Calculated properties

Q: What does HSE06 on r²SCAN geometries give for an O atom (bonded to 2 Ga and 1 Zn; 3.30 Å from the defect) at an O vacancy (charge 0; the missing O was bonded to 1 In, 2 Ga and 1 Zn; nearest metals Ga at 1.7 Å, Zn at 1.8 Å, In at 2.4 Å, Ga at 2.5 Å and Ga at 3.4 Å) in amorphous InGaZnO4 of low density (5.53 g/cm³) (remark: such values missed their lab check; a learned potential made the glass)?
A: The nuclear quadrupole coupling constant C_Q of ¹⁷O is 5.57 MHz.

Task: estimate the r2SCAN result for an O atom (bonded to 3 In and 1 Zn; 3.56 Å from the defect) at an O vacancy (charge 0; the missing O was bonded to 2 In and 1 Zn; nearest metals In at 1.4 Å, In at 2.1 Å, Zn at 2.2 Å, In at 3.2 Å and Zn at 3.3 Å) in amorphous mixed oxide of indium, gallium and zinc in the atomic proportions 5:1:3 (remark: such values missed their lab check; a learned potential made the glass).
Answer: nuclear quadrupole coupling constant C_Q of ¹⁷O -1.23 MHz and η$_{Q}$ 0.20

Q: What does LAK on r²SCAN geometries give for an O atom (bonded to 1 In, 1 Ga and 1 Zn at 1.88 to 2.07 Å) in amorphous mixed oxide of indium, gallium and zinc in the atomic proportions 2:2:1 (defect-free, quenched sample 3) (remark: such values missed their lab check; a learned potential made the glass)?
A: The nuclear quadrupole coupling constant C_Q of ¹⁷O is 5.29 MHz.

Task: estimate the r2SCAN result for an O atom (bonded to 2 In and 2 Zn; 3.56 Å from the defect) at interstitial H (charge +1; as a hydroxyl; nearest metals In at 2.6 Å, In at 2.6 Å, In at 2.7 Å, In at 3.2 Å and In at 3.5 Å) in amorphous In-Ga-Zn oxide (In:Ga:Zn = 4:1:1) (remark: such values missed their lab check; a learned potential made the glass; the structure isn't a minimum in HSE06).
Answer: nuclear quadrupole coupling constant C_Q of ¹⁷O -2.56 MHz and η$_{Q}$ 0.76

Task: estimate the LAK on r²SCAN geometries result for an O atom (bonded to 2 In and 1 Zn; 3.88 Å from the defect) at interstitial H (charge -1; as a hydroxyl; nearest metals Zn at 2.3 Å, Zn at 2.4 Å, Zn at 2.5 Å, In at 2.5 Å and Zn at 2.7 Å) in amorphous mixed oxide of indium, gallium and zinc in the atomic proportions 2:1:3 (remark: such values missed their lab check; a learned potential made the glass; it may ionize in a larger cell; metals trap two of the electrons, and in HSE06 such forms are almost never as stable as charge +1; includes a lasting rearrangement of the glass).
Answer: nuclear quadrupole coupling constant C_Q of ¹⁷O 5.19 MHz

Q: What does LAK on r²SCAN geometries give for an O atom (bonded to 4 Zn; 3.40 Å from the defect) at an O vacancy (charge +2; the missing O was bonded to 1 In, 1 Ga and 2 Zn; nearest metals Zn at 1.7 Å, Zn at 2.1 Å, Ga at 2.3 Å, In at 2.7 Å and Zn at 3.1 Å) in amorphous In-Ga-Zn oxide (In:Ga:Zn = 1:1:4) (remark: such values missed their lab check; a learned potential made the glass)?
A: The nuclear quadrupole coupling constant C_Q of ¹⁷O is -2.29 MHz.

Q: What does r2SCAN give for an O atom (bonded to 1 In and 2 Ga; to 2 In and 2 Ga without the defect; 3.96 Å from the defect) at an O vacancy (charge +2; the missing O was bonded to 1 In and 2 Ga; nearest metals In at 2.1 Å, Ga at 2.2 Å, Ga at 2.3 Å, Ga at 2.7 Å and Ga at 3.2 Å) in amorphous In-Ga oxide (In:Ga = 1:1) (remark: such values missed their lab check; a learned potential made the glass; includes a lasting rearrangement of the glass)?
A: The nuclear quadrupole coupling constant C_Q of ¹⁷O is 4.77 MHz and the η$_{Q}$ is 0.42.

Q: What does LAK on r²SCAN geometries give for an O atom (bonded to 3 In and 1 Zn; to 2 In and 1 Zn without the defect; 3.56 Å from the defect) at interstitial H (charge -1; as a hydroxyl; nearest metals Zn at 2.3 Å, In at 2.4 Å, In at 2.7 Å, In at 2.8 Å and In at 3.0 Å) in amorphous mixed oxide of indium, gallium and zinc in the atomic proportions 3:1:2 (remark: such values missed their lab check; a learned potential made the glass; metals trap two of the electrons, and in HSE06 such forms are almost never as stable as charge +1; includes a lasting rearrangement of the glass; the sign means little, as η is near 1)?
A: The nuclear quadrupole coupling constant C_Q of ¹⁷O is -1.51 MHz.

Task: estimate the LAK on r²SCAN geometries result for an O atom (bonded to 3 Ga at 1.78 to 1.94 Å) in amorphous Ga$_{2}$O$_{3}$ (defect-free, quenched sample 3) (remark: such values missed their lab check; a learned potential made the glass).
Answer: nuclear quadrupole coupling constant C_Q of ¹⁷O 5.77 MHz

Task: estimate the LAK on r²SCAN geometries result for an O atom (bonded to 3 In and 1 Zn; 3.12 Å from the defect) at an O vacancy holding one H (charge +1; as H on metal; the missing O was bonded to 2 In and 2 Zn; nearest metals Zn at 1.9 Å, In at 2.1 Å, In at 2.3 Å, Zn at 2.9 Å and Zn at 3.5 Å) in amorphous indium zinc oxide with an atomic In:Zn ratio of 1:2 (remark: such values missed their lab check; a learned potential made the glass).
Answer: nuclear quadrupole coupling constant C_Q of ¹⁷O 1.90 MHz

Q: What does r2SCAN give for an O atom (bonded to 2 In and 1 Ga; to 2 In and 2 Ga without the defect; 2.58 Å from the defect) at an O vacancy holding one H (charge -1; as H on metal; the missing O was bonded to 1 In, 1 Ga and 2 Zn; nearest metals Ga at 1.5 Å, In at 1.9 Å, Zn at 2.2 Å, In at 3.0 Å and In at 3.6 Å) in amorphous mixed oxide of indium, gallium and zinc in the atomic proportions 2:1:2 (remark: such values missed their lab check; a learned potential made the glass; metals trap two of the electrons, and in HSE06 such forms are almost never as stable as charge +1)?
A: The nuclear quadrupole coupling constant C_Q of ¹⁷O is 4.39 MHz and the η$_{Q}$ is 0.06.

Q: What does HSE06 on r²SCAN geometries give for an O atom (bonded to 3 In and 1 Zn; 3.03 Å from the defect) at an O vacancy holding one H (charge +1; as H on metal; the missing O was bonded to 1 In, 1 Ga and 2 Zn; nearest metals Zn at 1.9 Å, Zn at 2.0 Å, Ga at 2.9 Å, Ga at 3.0 Å and In at 3.7 Å) in amorphous In-Ga-Zn oxide (In:Ga:Zn = 4:2:3) (remark: such values missed their lab check; a learned potential made the glass; includes a lasting rearrangement of the glass)?
A: The nuclear quadrupole coupling constant C_Q of ¹⁷O is 2.78 MHz.

Q: What does r2SCAN give for an O atom (bonded to 1 In, 2 Ga and 1 Zn; 2.56 Å from the defect) at an O vacancy holding two H (charge 0; as two H on metals; the missing O was bonded to 2 Ga and 1 Zn; nearest metals Ga at 1.9 Å, Zn at 1.9 Å, Ga at 2.2 Å, Ga at 2.8 Å and In at 3.6 Å) in amorphous mixed oxide of indium, gallium and zinc in the atomic proportions 2:1:1 (remark: such values missed their lab check; a learned potential made the glass; includes a lasting rearrangement of the glass; the sign means little, as η is near 1)?
A: The nuclear quadrupole coupling constant C_Q of ¹⁷O is 2.82 MHz and the η$_{Q}$ is 0.91.

Task: estimate the r²SCAN with semicore states result for an O atom (bonded to 2 In and 2 Zn at 1.89 to 2.23 Å) in amorphous mixed oxide of indium, gallium and zinc in the atomic proportions 10:1:1 (defect-free, quenched sample 3) (remark: such values missed their lab check; a learned potential made the glass).
Answer: nuclear quadrupole coupling constant C_Q of ¹⁷O -1.13 MHz

Q: What does r²SCAN with semicore states give for an O atom (bonded to 3 In and 1 Ga at 1.93 to 2.30 Å) in amorphous In-Ga oxide (In:Ga = 3:1) (defect-free, quenched sample 1) (remark: such values missed their lab check; a learned potential made the glass)?
A: The nuclear quadrupole coupling constant C_Q of ¹⁷O is 2.58 MHz.

Q: What does LAK on r²SCAN geometries give for an O atom (bonded to 2 Ga and 1 Zn; 3.87 Å from the defect) at interstitial H (charge -1; as a hydroxyl; nearest metals Ga at 2.4 Å, In at 2.7 Å, In at 2.8 Å, Ga at 3.1 Å and Zn at 3.4 Å) in amorphous mixed oxide of indium, gallium and zinc in the atomic proportions 1:3:2 (remark: such values missed their lab check; a learned potential made the glass; metals trap two of the electrons, and in HSE06 such forms are almost never as stable as charge +1)?
A: The nuclear quadrupole coupling constant C_Q of ¹⁷O is 4.60 MHz.

Q: What does r²SCAN with semicore states give for an O atom (bonded to 1 In, 1 Ga and 2 Zn at 1.94 to 2.35 Å) in amorphous In-Ga-Zn oxide (In:Ga:Zn = 1:2:1) (defect-free, quenched sample 1) (remark: such values missed their lab check; a learned potential made the glass)?
A: The nuclear quadrupole coupling constant C_Q of ¹⁷O is -2.47 MHz.

Task: estimate the LAK on r²SCAN geometries result for an O atom (bonded to 3 Ga; 2.85 Å from the defect) at an O vacancy holding one H (charge +1; as H on metal; the missing O was bonded to 3 Ga; nearest metals Ga at 1.9 Å, Ga at 2.1 Å, Ga at 2.3 Å, In at 3.0 Å and Ga at 3.4 Å) in amorphous In-Ga oxide (In:Ga = 1:5) (remark: such values missed their lab check; a learned potential made the glass).
Answer: nuclear quadrupole coupling constant C_Q of ¹⁷O 4.56 MHz

Q: What does HSE06 on r²SCAN geometries give for an O atom (bonded to 1 In and 3 Zn; 3.04 Å from the defect) at an O vacancy (charge 0; the missing O was bonded to 1 In and 3 Zn; nearest metals In at 1.5 Å, Zn at 1.8 Å, Zn at 1.9 Å, Zn at 2.6 Å and Zn at 3.0 Å) in amorphous mixed oxide of indium, gallium and zinc in the atomic proportions 5:1:6 (remark: such values missed their lab check; a learned potential made the glass)?
A: The nuclear quadrupole coupling constant C_Q of ¹⁷O is -3.75 MHz.

Task: estimate the LAK on r²SCAN geometries result for an O atom (bonded to 1 In and 3 Zn; 3.43 Å from the defect) at interstitial H (charge -1; as a hydroxyl; nearest metals Ga at 2.3 Å, Zn at 2.4 Å, Zn at 2.5 Å, Zn at 2.5 Å and In at 3.1 Å) in amorphous mixed oxide of indium, gallium and zinc in the atomic proportions 1:1:2 (remark: such values missed their lab check; a learned potential made the glass; it may ionize in a larger cell; metals trap two of the electrons, and in HSE06 such forms are almost never as stable as charge +1).
Answer: nuclear quadrupole coupling constant C_Q of ¹⁷O -1.88 MHz

Q: What does LAK on r²SCAN geometries give for an O atom (bonded to 3 Ga; to 1 In and 2 Ga without the defect; 1.75 Å from the defect) at an O vacancy (charge +2; the missing O was bonded to 1 In and 2 Ga; nearest metals Ga at 1.7 Å, Ga at 2.1 Å, In at 2.8 Å, Zn at 3.0 Å and Ga at 3.4 Å) in amorphous In-Ga-Zn oxide (In:Ga:Zn = 1:4:1) (remark: such values missed their lab check; a learned potential made the glass)?
A: The nuclear quadrupole coupling constant C_Q of ¹⁷O is 4.67 MHz.

Task: estimate the HSE06 on r²SCAN geometries result for an O atom (bonded to 3 In; 3.09 Å from the defect) at interstitial H (charge +1; as a hydroxyl; nearest metals In at 2.6 Å, In at 2.6 Å, In at 2.9 Å, In at 3.0 Å and In at 3.2 Å) in amorphous In$_{2}$O$_{3}$ (remark: such values missed their lab check; a learned potential made the glass).
Answer: nuclear quadrupole coupling constant C_Q of ¹⁷O -2.60 MHz

Task: estimate the LAK on r²SCAN geometries result for an O atom (bonded to 2 In and 2 Ga at 1.87 to 2.62 Å) in amorphous indium gallium oxide with an atomic In:Ga ratio of 2:1 (defect-free, quenched sample 2) (remark: such values missed their lab check; a learned potential made the glass).
Answer: nuclear quadrupole coupling constant C_Q of ¹⁷O -3.10 MHz

Q: What does r2SCAN give for an O atom (bonded to 1 Ga and 2 Zn; 2.97 Å from the defect) (the lower in coupling of 2 such) at an O vacancy holding one H (charge +1; as H on metal; the missing O was bonded to 2 Ga and 2 Zn; nearest metals Zn at 1.8 Å, Zn at 2.0 Å, Ga at 2.5 Å, Zn at 3.0 Å and Ga at 3.0 Å) in amorphous gallium zinc oxide with an atomic Ga:Zn ratio of 1:1 (remark: such values missed their lab check; a learned potential made the glass)?
A: The nuclear quadrupole coupling constant C_Q of ¹⁷O is 4.91 MHz and the η$_{Q}$ is 0.74.

Q: What does r2SCAN give for an O atom (bonded to 2 In and 2 Zn at 1.93 to 2.26 Å) in amorphous mixed oxide of indium, gallium and zinc in the atomic proportions 1:3:6 (defect-free, quenched sample 3) (remark: such values missed their lab check; a learned potential made the glass)?
A: The nuclear quadrupole coupling constant C_Q of ¹⁷O is -2.70 MHz and the η$_{Q}$ is 0.67.

Q: What does r2SCAN give for an O atom (bonded to 4 In; 3.11 Å from the defect) at an O vacancy holding one H (charge +1; as H on metal; the missing O was bonded to 4 In; nearest metals In at 2.0 Å, In at 2.2 Å, In at 2.8 Å, In at 3.0 Å and In at 3.6 Å) in amorphous In-Zn oxide (In:Zn = 5:1) (remark: such values missed their lab check; a learned potential made the glass)?
A: The nuclear quadrupole coupling constant C_Q of ¹⁷O is 2.35 MHz and the η$_{Q}$ is 0.75.